{"formula": "bixbyite In2O3", "case": "Mg_In–Hf_In pair, charge +1, spin 1/2, on the In site with 6 O at a mean 2.18 Å and the In site with 6 O at a mean 2.19 Å, about C1 symmetry, nucleus: In with 6 O at 2.12 to 2.29 Å, 2.29 Å from the atom with the most spin", "xc": "HSE06", "quadrupole coupling eQVzz/h of ¹¹⁵In [MHz]": 186, "field-gradient asymmetry η": 0.51, "net spin on the atom (in its Voronoi cell) [electrons]": -0.005, "net s spin on the atom (in its PAW sphere) [electrons]": -0.002, "net p spin on the atom (in its PAW sphere) [electrons]": -0.004, "net d spin on the atom (in its PAW sphere) [electrons]": -0.001}